Calculated properties

- Ta₉Bi₂N₄ (No. 147): r²SCAN mass per unit volume 13.51 g/cc, crystal binding energy relative to isolated atoms 7.08 eV atom⁻¹, density of states at the Fermi level 0.353 per eV per atom
- BiMg₂ScMo₆O₂₄ (No. 7): r²SCAN mass per unit volume 3.60 g/cc, decomposition energy ΔEd (compound minus competing phases) 42 meV per atom, crystal binding energy relative to isolated atoms 5.51 eV atom⁻¹
- Ni₁₇Cd₆Sn₃ (No. 147): r²SCAN mass per unit volume 9.39 g/cc, decomposition energy ΔEd (compound minus competing phases) 109 meV per atom, crystal binding energy relative to isolated atoms 3.63 eV atom⁻¹, density of states at the Fermi level 0.74 per eV per atom
- RaPbS₂ (No. 14): r²SCAN mass per unit volume 6.19 g/cc, decomposition energy ΔEd (compound minus competing phases) -9 meV per atom, crystal binding energy relative to isolated atoms 4.02 eV atom⁻¹
- CsRh8Al6Te2 (P4/mmm): r²SCAN mass per unit volume 7.62 g/cc, decomposition energy ΔEd (compound minus competing phases) 5 meV per atom, crystal binding energy relative to isolated atoms 5.13 eV atom⁻¹, density of states at the Fermi level 0.35 per eV per atom
- Ba3GeI2 (C2/m): r²SCAN+rVV10 mass per unit volume 4.70 g/cc, decomposition energy ΔEd (compound minus competing phases) -38 meV per atom, crystal binding energy relative to isolated atoms 3.71 eV atom⁻¹
- Ba7Cu2Bi (P3m1): r²SCAN+rVV10 mass per unit volume 4.19 g/cc, decomposition energy ΔEd (compound minus competing phases) 100 meV per atom, crystal binding energy relative to isolated atoms 2.85 eV atom⁻¹, density of states at the Fermi level 0.49 per eV per atom
- Gd₃LuTi₄O₁₄ (No. 166): r²SCAN mass per unit volume 6.78 g/cc, decomposition energy ΔEd (compound minus competing phases) 5 meV per atom, crystal binding energy relative to isolated atoms 7.00 eV atom⁻¹
- Bi2O3 (P-1), no spin: r²SCAN mass per unit volume 8.59 g/cc, crystal binding energy relative to isolated atoms 3.87 eV atom⁻¹ [lab value: Bi2O3 (P21/c): cohesive energy 1735.6 kJ/mol (298 K, enthalpy of atomisation at 298.15 K); Bi2O3 (α, P21/c): density 9.39 g/cm³]
- Nd12Al3Zr2N12 (P-3m1): r²SCAN mass per unit volume 7.14 g/cc, density of states at the Fermi level 0.192 per eV per atom
- Al₂Te₅ (No. 15): r²SCAN+rVV10 mass per unit volume 4.82 g/cc, decomposition energy ΔEd (compound minus competing phases) 15 meV per atom
- L12 Pt₃Cu: r²SCAN mass per unit volume 18.67 g/cc, decomposition energy ΔEd (compound minus competing phases) -17 meV per atom, crystal binding energy relative to isolated atoms 5.37 eV atom⁻¹, density of states at the Fermi level 0.79 per eV per atom
- Y₂ZrO₅ (No. 62): r²SCAN mass per unit volume 6.15 g/cc, decomposition energy ΔEd (compound minus competing phases) 30 meV per atom, crystal binding energy relative to isolated atoms 7.34 eV atom⁻¹
- YHfB₃Sb (No. 187): r²SCAN mass per unit volume 7.68 g/cc, decomposition energy ΔEd (compound minus competing phases) 283 meV per atom, crystal binding energy relative to isolated atoms 6.01 eV atom⁻¹, density of states at the Fermi level 0.42 per eV per atom
- Rb₂Sr₃Cl₈ (No. 12): r²SCAN+rVV10 mass per unit volume 2.52 g/cc, decomposition energy ΔEd (compound minus competing phases) 82 meV per atom, crystal binding energy relative to isolated atoms 4.06 eV atom⁻¹
- Na₃ScF₆ (No. 206): r²SCAN+rVV10 mass per unit volume 2.79 g/cc, decomposition energy ΔEd (compound minus competing phases) 10 meV per atom, crystal binding energy relative to isolated atoms 4.83 eV atom⁻¹ [lab value: Na3ScF6 (β, P21/c): density 2.87 g/cm³ (X-ray density, X-ray diffraction)]
- Ba₂GeO₄ (No. 62): r²SCAN mass per unit volume 5.76 g/cc, decomposition energy ΔEd (compound minus competing phases) -62 meV per atom, crystal binding energy relative to isolated atoms 5.48 eV atom⁻¹ [lab value: density 5.71 g/cm³ (orthorhombic)]
- Y₂GeO₄ (No. 12): GGA-PBEsol mass per unit volume 5.13 g/cc, decomposition energy ΔEd (compound minus competing phases) 91 meV per atom
- Re7CN2 (P-6m2): r²SCAN mass per unit volume 18.95 g/cc, decomposition energy ΔEd (compound minus competing phases) 5 meV per atom, crystal binding energy relative to isolated atoms 7.09 eV atom⁻¹, density of states at the Fermi level 0.29 per eV per atom
- PdAs2 (Pa-3): r²SCAN+rVV10 mass per unit volume 7.86 g/cc, decomposition energy ΔEd (compound minus competing phases) -111 meV per atom, crystal binding energy relative to isolated atoms 3.88 eV atom⁻¹, density of states at the Fermi level 0.14 per eV per atom [lab value: density 7.935 g/cm³ (pyrite, 298 K)]
- V2O3(SO4)2 (C2), no spin: r²SCAN+rVV10 mass per unit volume 3.21 g/cc, crystal binding energy relative to isolated atoms 5.00 eV atom⁻¹
- Li₇BiSe₂ (No. 139): r²SCAN mass per unit volume 3.75 g/cc, decomposition energy ΔEd (compound minus competing phases) 32 meV per atom, crystal binding energy relative to isolated atoms 2.92 eV atom⁻¹
- RbHf₂N₃ (No. 164): r²SCAN mass per unit volume 9.29 g/cc, decomposition energy ΔEd (compound minus competing phases) -78 meV per atom, crystal binding energy relative to isolated atoms 6.23 eV atom⁻¹
- MgTi2O2(AsO4)2 (P21/c): r²SCAN+rVV10 mass per unit volume 3.87 g/cc, decomposition energy ΔEd (compound minus competing phases) 38 meV per atom, crystal binding energy relative to isolated atoms 5.48 eV atom⁻¹
- Ra(NO₃)₂ (No. 205): r²SCAN+rVV10 mass per unit volume 4.11 g/cc, decomposition energy ΔEd (compound minus competing phases) -371 meV per atom, crystal binding energy relative to isolated atoms 4.36 eV atom⁻¹
- KPb₄Sn₁₀MoTe₁₆ (No. 123): r²SCAN+rVV10 mass per unit volume 6.73 g/cc, decomposition energy ΔEd (compound minus competing phases) 43 meV per atom, crystal binding energy relative to isolated atoms 3.26 eV atom⁻¹, density of states at the Fermi level 0.01 per eV per atom
- Hf₂CuZnGe₂ (No. 71): r²SCAN mass per unit volume 10.72 g/cc, decomposition energy ΔEd (compound minus competing phases) -21 meV per atom, crystal binding energy relative to isolated atoms 4.84 eV atom⁻¹, density of states at the Fermi level 0.23 per eV per atom
- GaNb₄Se₈ (No. 160): r²SCAN mass per unit volume 6.15 g/cc, decomposition energy ΔEd (compound minus competing phases) 0 meV per atom, crystal binding energy relative to isolated atoms 4.72 eV atom⁻¹
- ordered Mg₀.₂₅Hg₀.₅Cd₀.₂₅S (No. 121): r²SCAN+rVV10 mass per unit volume 5.62 g/cc, decomposition energy ΔEd (compound minus competing phases) 42 meV per atom, crystal binding energy relative to isolated atoms 2.82 eV atom⁻¹
- Zn₄Be₃Ge₃O₁₂S (No. 218): r²SCAN mass per unit volume 4.30 g/cc, decomposition energy ΔEd (compound minus competing phases) -11 meV per atom, crystal binding energy relative to isolated atoms 4.90 eV atom⁻¹
- Cs2ZnGeSe4 (C2): r²SCAN mass per unit volume 4.29 g/cc, decomposition energy ΔEd (compound minus competing phases) -8 meV per atom, crystal binding energy relative to isolated atoms 3.13 eV atom⁻¹
- Cu18Au6TlTe (Pmmm): r²SCAN mass per unit volume 11.70 g/cc, decomposition energy ΔEd (compound minus competing phases) 35 meV per atom, crystal binding energy relative to isolated atoms 3.68 eV atom⁻¹, density of states at the Fermi level 0.28 per eV per atom